Simulation summary

According to optB88-vdW, orthorhombic SiO₂ [Pccn] (+3% equibiaxial strain in (100), other strain components zero) has a harmonic average of the effective mass of holes over crystal directions of 2.598 m0, a ΔE vs. the undeformed cell of 18.46 meV atom⁻¹ and a ⟨σ∥⟩ (tension positive) of 6.942 GPa. According to DFT (PBEsol), tetragonal GeSc₂Se₂Te₂ [I-4m2] (+2% equibiaxial strain in (001), other strain components zero) has a harmonic average of the effective mass of holes over crystal directions of 0.291 m0, a ΔE vs. the undeformed cell of 8.659 meV atom⁻¹ and a ⟨σ∥⟩ (tension positive) of 2.829 GPa. At the DFT (PBE) level, monoclinic Mg₅CdO₆ [C2/m] (+1.5% equibiaxial strain in (001), other strain components zero) shows a harmonic average of the effective mass of holes over crystal directions of 1.308 m0. At the DFT (LDA) level, GeSi3O8 [Cmmm] (+1.6% biaxial strain in the (001) plane, other dimensions held) shows a harmonic average of the effective mass of holes over crystal directions of 1.248 m0, a ΔE vs. the undeformed cell of 7.307 meV atom⁻¹ and a ⟨σ∥⟩ (tension positive) of 8.692 GPa. According to DFT (PBEsol), SnAl2GeO6 [R3] (+1.2% biaxial strain in the (0001) plane) has a harmonic average of the effective mass of holes over crystal directions of 1.623 m0, a ΔE vs. the undeformed cell of 3.537 meV atom⁻¹ and a ⟨σ∥⟩ (tension positive) of 4.895 GPa. At the DFT (LDA) level, trigonal Zn₃S₂Se [P3m1] (+2.4% equibiaxial strain in (11-20), other strain components zero) shows a harmonic average of the effective mass of holes over crystal directions of 0.274 m0. At the DFT (PBEsol) level, rhombohedral ordered MgS₀.₆Se₀.₄ [R3m] shows a harmonic average of the effective mass of holes over crystal directions of 0.702 m0. According to GFN1-xTB (tight binding), trigonal ordered MoS₁.₇₅Se₀.₂₅ [P3m1] (under 1 GPa) (remark: doubtful: it relaxed to a cell whose proportions differ from the given one's by over 8%) has a harmonic average of the effective mass of holes over crystal directions of 1.044 m0.